First-principles data

When NaBaPdH3 (P63/mmc) is calculated with r²SCAN, the magnetic moment is 0.00 μB per atom.
When MgWRu8 intermetallic (Amm2) is calculated with r²SCAN, the magnetic moment is 0.00 μB per atom.
When CaPtAl2 intermetallic (Cmcm) is calculated with r²SCAN, the magnetic moment is 0.00 μB per atom.
We ran r²SCAN on strontium copper arsenide (SrCu2As4) (Fddd) and found that its magnetic moment is 0.00 μB per atom.
We ran HSE06 on barium holmium aluminum oxide (Ba6Ho3AlO12) (P2/c) (remark: 4f moments left out) and found that its magnetic moment is 0.00 μB per atom.
When AcGeO2N (P21) is calculated with r²SCAN, the magnetic moment is 0.00 μB per atom.
We ran r2SCAN+rVV10 on As2S2Se (Cm) and found that its magnetic moment is 0.00 μB per atom.
When potassium indium selenide (KInSe2) (I-42d) is calculated with r2SCANh, the magnetic moment is 0.00 μB per atom.